Calculated properties

## hafnon (HfSiO4), carbon-on-oxygen substitution, substitution level 1/24
HSE06 results
remark: doubtful
calculated largest energy gap near the Fermi level: 2.805 eV
measured: undoped HfSiO4 (amorphous): band gap 6.0 eV

## Ge3Si2 (space group #44), tin-on-silicon substitution (site 2 of 4), substitution level 1/20
PBE0-1/3 results
calculated largest energy gap near the Fermi level: 1.891 eV
calculated gap between the highest occupied and lowest unoccupied levels: 1.891 eV
measured: Si0.4Ge0.6 (alloy, amorphous): optical gap 1.53 eV (film, hydrogenated (about 10 at.% H), E04 gap (absorption 10^4 cm-1), photothermal deflection spectroscopy)

## GaAl2P2As (space group Cm), neutral Ga interstitial, 36-atom cell
BLYP results
calculated largest energy gap near the Fermi level: 1.387 eV
calculated gap between the highest occupied and lowest unoccupied levels: 0.000 eV

## MgZnTe2 (space group #62)
sX-LDA results
calculated largest energy gap near the Fermi level: 2.275 eV
calculated gap between the highest occupied and lowest unoccupied levels: 2.275 eV

## kyanite (Al2SiO5) (space group P-1), Be substituting for Si (site 1 of 2), 1 in 4
HSE06 results
calculated largest energy gap near the Fermi level: 5.788 eV
calculated gap between the highest occupied and lowest unoccupied levels: 0.335 eV
net spin magnetic moment per cell: 2 μ_B
largest local magnetic moment (spin contribution): 0.647 μ_B
measured: undoped Al2SiO5 (kyanite, P-1): band gap 9.4 eV (300 K, normal-incidence specular reflectance)

## α-BiSeO3Cl
HSE06 results
calculated largest energy gap near the Fermi level: 4.872 eV
calculated gap between the highest occupied and lowest unoccupied levels: 4.872 eV

## Li2In2STe3 (space group C2), Bi substituting for Te (site 1 of 2), 1 in 12
HISS results
calculated largest energy gap near the Fermi level: 1.345 eV
calculated gap between the highest occupied and lowest unoccupied levels: 1.345 eV
net spin magnetic moment per cell: 1 μ_B
largest local magnetic moment (spin contribution): 0.403 μ_B

## Ge4Si3 (space group #8), indium-on-germanium substitution (site 6 of 8), substitution level 1/24
PBEsol results
calculated largest energy gap near the Fermi level: 0.238 eV
calculated gap between the highest occupied and lowest unoccupied levels: 0.000 eV

## defect chalcopyrite HgAl2S4, cadmium-on-aluminum substitution (site 1 of 2), substitution level 1/10
PBEsol results
calculated largest energy gap near the Fermi level: 1.893 eV
calculated gap between the highest occupied and lowest unoccupied levels: 0.000 eV

## beta-NaN3, neutral sodium vacancy, simulation box of 32 atoms
r2SCAN+D3(BJ)-ATM results
calculated largest energy gap near the Fermi level: 4.466 eV
calculated gap between the highest occupied and lowest unoccupied levels: 0.000 eV

## Fr4ClBr3 (space group #221), selenium-on-bromine substitution, substitution level 1/12
DD-r2SCANH results
remark: doubtful
calculated largest energy gap near the Fermi level: 3.829 eV

## zinc-blende BeS (space group F-43m), Br substituting for S, 6.25% Br
PBEsol results
calculated largest energy gap near the Fermi level: 2.501 eV
calculated gap between the highest occupied and lowest unoccupied levels: 0.000 eV
measured: undoped BeS (F-43m): band gap 5.5 eV